{"formula": "SiO2 on the polar faces of 4H-SiC", "case": "Si atom (bonded to 1 O at 1.66 Å and 2 C at 1.88 Å; 1.8 Å from the defect's centre; 0.9 Å into the 4H-SiC from the interface at the Si face (0001) of 4H-SiC) at a C vacancy (charge 0; 1.3 Å into the 4H-SiC from the interface at the Si face (0001) of 4H-SiC) in a stack", "xc": "PBEsol ΔSCF on HSE06 geometries", "remark": "atoms' shifts narrowly missed their lab check; one small model of the interface; atoms move off their sites; the frozen core made Si's shifts 12% too large in test molecules", "Si 2p BE shift vs. the same atom without the defect [eV]": -0.22, "initial-state Si 2p binding energy shift relative to the same atom in the defect-free structure [eV]": 0.26, "Si 2p chemical shift due to final-state effects, relative to the same atom in the defect-free system [eV]": -0.48}